Calculated properties

Al atom at an interstitial site inside a suspended 2H-WS₂ monolayer
functional: dielectric-dependent range-separated hybrid r²SCAN
remark: a further charge may be stable
q at E_F = E_VBM + E_g/2: 0.00 e
upper end of the range of stable charges: 0.00 e
most negative thermodynamically stable charge: -1 e

Nb on W's site beside P on Se's site in free-standing monolayer 2H-WSe2
functional: rev-vdW-DF2
q at E_F = E_VBM + E_g/2: -1 e